At the r2SCAN+rVV10//rev-vdW-DF2 level, CH3N(CH3)CHC(CH3)(O)O* dissociation into CH3N(CH)CH3* and CH3C(O)O* on Cu(111) (remark: not checked against measurements) shows a ΔrE for separately adsorbed species of -0.55 eV.

At the LAK with a full core hole on r2SCAN geometries level, an O atom (neighbours Ga at 1.83 Å (which has 4 O), Ga at 1.85 Å (4 O), Zn at 1.99 Å (4 O); 3.11 Å from the defect) at an O vacancy (charge +2; the missing O was bonded to 3 Ga; nearest metals Ga at 2.5 Å, Ga at 2.6 Å, Ga at 2.8 Å, Zn at 3.5 Å and Ga at 3.6 Å) in a-In–Ga–Zn–O with cation ratio In:Ga:Zn = 1:2:1 (smeared by 1 eV, energy axis anchored to the peak position measured for ZnO) (remark: not checked against measurements; a learned potential made the glass; includes a lasting rearrangement of the glass) shows a maximum cross-section σ_max of the 1st of 4 O K-edge absorption peaks of 0.85 Mb, a cross section at the 2nd of 4 maxima in the O K-edge NEXAFS of 1.18 Mb, an O K-edge NEXAFS cross section at the 3rd of 4 maxima of 0.61 Mb and an oxygen K-edge X-ray absorption cross section at peak 4 of 4 of 0.44 Mb.

According to r²SCAN, an In atom (neighbours O at 2.08, 2.09, 2.13, 2.20, 2.25 and 2.55 Å; nearest metal Ga at 2.98 Å; 4.0 Å from the defect) at an O vacancy (charge +1; the missing O was bonded to 1 In and 3 Ga; nearest metals Ga at 2.1 Å, In at 2.1 Å, Ga at 2.2 Å, Ga at 2.4 Å and Ga at 3.2 Å) in a-In-Ga-O (cation ratio In:Ga = 1:2) (remark: not checked against measurements; a learned potential made the glass; it may ionize in a larger cell; this method's Ga and In couplings were 30 to 70% too small in two measured radicals; the isotropic part lacks core polarization; this form is never the stable one in HSE06) has an isotropic ¹¹⁵In HFCC of 89.3 MHz, a principal value of A(¹¹⁵In) with the smallest magnitude of 88.7 MHz, an intermediate-magnitude principal value of the ¹¹⁵In hyperfine tensor of 88.8 MHz and a principal hyperfine parameter Aii of ¹¹⁵In (largest in magnitude) of 90.5 MHz.

According to harmonic transition-state theory on RPBE//rev-vdW-DF2, the reaction Ru(cymene)(tmm)* → Ru(cyclo[C(CH(CH3)2)CHCHC(CH2)CHCH])(tmm)* + H* on Ru(0001) precovered with 10.1 H per nm² (1.59 nm² cell, cymene: p-cymene, tmm: trimethylenemethane) (remark: the search may have missed a lower arrangement of the layer; may be too fast, as any rise to the separated fragments isn't counted; the reactant is unbound in this method, so this means little) has a log10 of the rate constant of the forward reaction in s⁻¹ at 200 °C of 11.4, a log10 of the rate constant of the forward reaction in s⁻¹ at 300 °C of 11.7 and a log10 of the rate constant of the forward reaction in s⁻¹ at 400 °C of 11.9.